First-principles data

amorphous Al2O3 between Mo(110) electrodes, O atom (bonded to 2 Al at 1.70 to 1.80 Å and 1 Mo at 2.37 Å; 2.4 Å into the amorphous Al2O3 from the electrode's outer plane) in a stack by LAK ΔSCF on r2SCAN geometries (remark: atoms' shifts narrowly missed their lab check; one small model of the interface; the stack has a lower, rebuilt form; the oxide's binding energies are probably too high) => core-level O 1s binding energy (from the Fermi level, calibrated to one measured line) 530.68 eV